DFT results

With PBE, we obtain for NaPdSi₂ (#63) a mass per unit volume of 4.170 g/cm³, a mean NN distance of 2.573 angstrom, an a of 4.260 angstrom, a lattice constant b of 18.18 angstrom, a length of lattice vector c of 3.816 angstrom and a mean distance d_avg of the 10 nearest atoms from the Na site of 3.141 angstrom.

Calculations on CoCu (#187) (+2.25% biaxial strain in the (10-10) plane) with PBEsol yield an average volume per atom of 11.3 Å3/atom.

Calculations on NaLi₃H₄ (#47) (+0.75% biaxial strain in the (100) plane) with LDA yield a hole effective mass m_h* harmonically averaged over directions of 0.614 m_0.

With PBE, we obtain for Cd₄PTe₂Br (#25) (remark: without LO-TO splitting) an ω_max(Γ) of 307 cm-1.

With PBEsol, we obtain for CdHg₂S₃ (#156) a mass per unit volume of 6.682 g/cm³, a mean NN distance of 2.538 angstrom, an a of 4.153 angstrom, a length of lattice vector c of 10.15 angstrom and a mean distance d_avg of the 4 nearest atoms from the S site of 2.541 angstrom.

With PET-OMAD-S (machine-learned potential), we obtain for GaTaO₄ (gallium tantalate) (#141) a frequency of the lowest Γ-point optical mode (negative values denote imaginary frequencies) of 113.3 cm-1.

With PBEsol+D3, we obtain for LiAgCO₃ (#1) (P1 order with 67% unlike pairs) (remark: doubtful: it relaxed to a cell whose proportions differ from the given one's by over 8%) an average volume per atom of 11.1 Å3/atom.

With HSE06@PBE, we obtain for RbAu₃S₂ (#12) a theoretical electronic band gap of 2.09 eV.

In the lab, SiC (phase not stated) shows a formation enthalpy of -0.343 eV/atom (298 K). Calculations on 2H-silicon carbide (started as wurtzite) with PBE (remark: doubtful: it includes the strain energy of another functional's geometry) yield a ΔE_f of -0.27 eV per atom.

Calculations on Ti3SiS8 (R-3m) with LDA yield a ΔE_f of -1.21 eV per atom.

With PET-OMAD-S+D3(BJ) (machine-learned potential), we obtain for CdMgCl4 (C2/m) a VRH shear modulus G of 13.38 GPa and a VRH-averaged elastic modulus E of 34.12 GPa.

Calculations on YScGa₄N₆ (#8) (+2.4% biaxial strain in the (001) plane) with rev-vdW-DF2 yield a conduction-band effective mass of 0.40 m_0.

Calculations on Cs₄SrNi₃F₁₂ (#166) with PBE+U yield a maximum spin magnetic moment on a single atom of 1.840 Bohr magnetons.

Calculations on PbTi2SnSe6 (P4/mmm) with MACE-MPA-0 (machine-learned potential) yield a frequency of the lowest Γ-point optical mode (negative values denote imaginary frequencies) of -114.3 cm-1.

Calculations on Na₂CoSiO₄ (sodium cobalt silicate) (#12) with PBE (remark: doubtful: the gap is so narrow that the bands may be inverted) yield a hole effective mass m_h* harmonically averaged over directions of 4.044 m_0.

With optB88-vdW, we obtain for AlInGa₂O₆ (#146) a conduction-band effective mass of 0.26 m_0.